DFT results

Q: What does SG4 give for La3Bi2Se (space group Immm, #71)?
A: The ΔEf is -1.35 eV per atom.

Task: estimate the r2SCAN meta-GGA result for Ga7NAs6 (space group R3, #146).
Answer: ΔEf -0.40 eV per atom

Task: estimate the HSE06 hybrid DFT result for SnCuGe (space group F-43m) (remark: doubtful: it includes the strain energy of another functional's geometry).
Answer: ΔEf 0.15 eV per atom

Q: What does PET-OMat-S (machine-learned potential) give for BaCaZnTe3 (space group Cmcm, #63)?
A: The ΔEf is -1.28 eV per atom.

Q: What does RPA@r2SCAN give for InGeBi (space group Cm, #8) (remark: doubtful: it includes the strain energy of another functional's geometry)?
A: The ΔEf is 0.26 eV per atom.

Q: What does vdW-DF3-opt2 give for SrGaN (space group P4/nmm)?
A: The ΔEf is -0.77 eV per atom.

Task: estimate the SevenNet-l3i5 (machine-learned potential) result for B5N2P2As (space group Cm, #8) (remark: doubtful: it relaxed to a cell whose proportions differ from the given one's by over 8%).
Answer: ΔEf -0.21 eV per atom

Q: What does PET-OMat-S (machine-learned potential) give for NiCuAl (space group Cmcm, #63)?
A: The ΔEf is -0.41 eV per atom.

Q: What does vdW-DF2 give for WTiMo2S8 (space group P-6m2, #187)?
A: The ΔEf is -1.01 eV per atom.

Task: estimate the GGA-PBEsol result for TiNb2AlC2 (space group P3m1).
Answer: ΔEf -0.72 eV per atom

Task: estimate the r2SCAN meta-GGA result for ScVB4 (space group Immm, #71).
Answer: ΔEf -0.85 eV per atom

Task: estimate the HSE06 hybrid DFT result for ordered Ba0.75Sr0.25O2 (space group Imm2, #44).
Answer: ΔEf -1.86 eV per atom